DFT results

iron diiodide, isolated sheet
functional: HSE
calculated band gap: 0.0 eV

rhombohedral ScAl3O6 [No. 146], ε_biax = -1.5% in the (0001) plane
functional: GGA-PBEsol
calculated minimum direct band gap: 5.387 eV

cubic Tl3CrF6 [No. 225]
functional: PBE+U
largest local spin magnetic moment μ_spin: 2.920 μB

SnGe7 [R3], +2.4% biaxial strain in the (0001) plane
functional: GFN1-xTB (tight binding)
DOS near EF (about ±0.2 eV): 0.386 states/eV per atom
E_strain: 8.175 meV atom⁻¹
mean in-plane normal stress in the tension-positive convention: 2.270 GPa

Rb2Fe2P2O9 [P-1]
functional: PBE+U
net magnetic moment μ: 0.0 Bohr magnetons per atom

orthorhombic Ti2IrCo2Al [No. 38], ε_biax = +1.5% in the (100) plane
functional: PET-OMat-S (machine-learned potential)
E_strain: 3.462 meV atom⁻¹
mean in-plane normal stress in the tension-positive convention: 2.627 GPa

orthorhombic copper iron tin sulphide [No. 42]
functional: GGA-PBE
largest local spin magnetic moment μ_spin: 3.101 μB

CdHgSe2 [P-4m2], +0.5% biaxial strain in the (001) plane
functional: GGA-PBEsol
softest optical mode frequency at q = 0 (negative if unstable): 26.43 cm⁻¹

TiSeTe, isolated sheet
functional: PET-OMAD-S (machine-learned potential)
average in-plane Young's modulus Y2D: 44.43 N/m

monoclinic ordered Sn0.5Si0.5O2 [No. 5], ε_biax = -1.2% in the (010) plane
functional: MACE-MPA-0+D3(BJ) (machine-learned potential)
E_strain: 1.011 meV atom⁻¹
mean in-plane normal stress in the tension-positive convention: -0.737 GPa

tetragonal NbZr2SiO8 [No. 115]
functional: GGA-PBE
remark: doubtful
DOS near EF (about ±0.4 eV): 0.221 states/eV per atom

Zr2Mo2C3Si [P63mc]
functional: GGA-PBEsol
DOS near EF (about ±0.4 eV): 0.371 states/eV per atom
Voigt–Reuss–Hill shear modulus: 144.2 GPa
polycrystalline Young's modulus (Hill): 360.1 GPa
C11: 406.0 GPa
C12: 148.5 GPa
C13: 169.0 GPa

rhombohedral ordered Hf0.8Zr0.2N [No. 166]
functional: GGA-PBE
average volume per atom: 12 Å³ per atom

trigonal Au5Ni3Sn8 [No. 164]
functional: r²SCAN
remark: doubtful: it includes the strain energy of another functional's geometry
enthalpy of formation: -0.2 eV per atom

PbHgSe2, isolated sheet, under an in-plane biaxial strain of -1.5%
functional: LDA
remark: doubtful
VBM depth below vacuum: 5.5 eV

Mo2GaC MAX phase, ε_biax = -0.75% in the (0001) plane
functional: PET-OMat-S (machine-learned potential)
E_strain: 1.099 meV atom⁻¹
mean in-plane normal stress in the tension-positive convention: -1.752 GPa

tetragonal ordered In0.125Ga0.75Al0.125N [No. 111]
functional: HSE06@PBE
calculated minimum direct band gap: 2.543 eV

rhombohedral Na3H6VO7 [No. 146]
functional: PBE0
calculated band gap: 6.3 eV

hexagonal ordered Ba0.5Sr0.5SnS3 [No. 187]
functional: GGA-PBEsol
remark: doubtful: the gap is so narrow that the bands may be crossed or inverted
calculated minimum direct band gap: 0.175 eV

trigonal ordered MoS1.5Se0.5 [No. 156], +3% biaxial (0001) strain at constant perpendicular cell length
functional: LDA
remark: doubtful: the gap is so narrow that the bands may be inverted
hole effective mass (harmonic mean over directions): 0.653 mₑ

2H β-gallium monoselenide
functional: r²SCAN
remark: doubtful: it includes the strain energy of another functional's geometry
energy difference ΔE with respect to the P63mc phase: -0.77 meV atom⁻¹

rhombohedral Zr2NC [No. 166], lattice parameters set to Zr2NO values
functional: GGA-PBEsol
calculated band gap: 0.0 eV

orthorhombic Ti8CN3 [No. 21], at 4 GPa
functional: GGA-PBEsol
cell length a: 5.808 Å
unit-cell edge length b: 8.712 Å
c-axis lattice parameter: 5.810 Å
crystallographic density Dx: 4.936 g cm⁻³
average nearest-neighbour interatomic distance: 2.034 Å
shortest C nearest-neighbour distance: 2.049 Å

tungsten(IV) selenide, isolated sheet, uniaxial strain of +6% in the sheet plane, transverse to the shortest primitive vector
functional: HSE
work function Φ: 5.0 eV

V2Te3 [R-3]
functional: LDA
net magnetic moment μ: 0.7 Bohr magnetons per atom

orthorhombic GeTiSe4 [No. 65]
functional: GGA-PBE
average volume per atom: 24 Å³ per atom

trigonal ordered BaZr0.5Ti0.5Se3 [No. 164], at 4.5 GPa
functional: SevenNet-0 (machine-learned potential)
average volume per atom: 25 Å³ per atom

Au [Fm-3m]
functional: rev-vdW-DF2
C44: 31.34 GPa
polycrystalline Poisson's ratio ν (Hill average): 0.436
polycrystalline longitudinal sound velocity: 3.150 km/s
polycrystalline transverse sound velocity: 1.060 km/s
Debye temperature from elastic constants: 138.2 K
experiment: C44 42 GPa (fcc), Poisson's ratio 0.42 (fcc, as drawn), longitudinal speed of sound 3240 m/s (293 K, hard-drawn), transverse speed of sound 1200 m/s (293 K, hard drawn), Debye temperature 165 K (fcc, 0 K, calorimetric)

rhombohedral aluminum(III) oxide [No. 148], [0001] axis strained by +2%, remaining dimensions unchanged
functional: GGA-PBEsol
electron band mass: 0.38 mₑ

1T-stannic selenide, uniaxial strain ∥ [1-100]: -2.25%
functional: LDA
remark: doubtful: the gap is so narrow that the bands may be crossed or inverted
calculated band gap: 0.1 eV
experiment: unstrained SnSe2 (P-3m1): band gap 1.02 eV

monoclinic InGa3Al2As6 [No. 5]
functional: PET-OMat-S+D3(BJ) (machine-learned potential)
average volume per atom: 24 Å³ per atom

orthorhombic ditantalum pentoxide [No. 59], uniaxial strain ∥ [001]: +1.5%
functional: GGA-PBEsol
cell length a: 3.839 Å
unit-cell edge length b: 12.96 Å
c-axis lattice parameter: 3.925 Å
crystallographic density Dx: 7.514 g cm⁻³
average nearest-neighbour interatomic distance: 1.902 Å
shortest Ta nearest-neighbour distance: 1.857 Å
experiment: unstrained Ta2O5 (orthorhombic): density 8 g/cm³